DFT results

[r²SCAN+rVV10] Re2O4Cl5 (space group P1): ω_max = 1070 cm^-1, highest longitudinal-optic mode frequency at the Brillouin zone centre = 1070 cm^-1, mean phonon frequency = 290 cm^-1, Debye temperature from the first moment of the phonon density of states = 556 K, widest phononic band gap = 467 cm^-1, energy of zero-point lattice vibrations = 53.9 meV per atom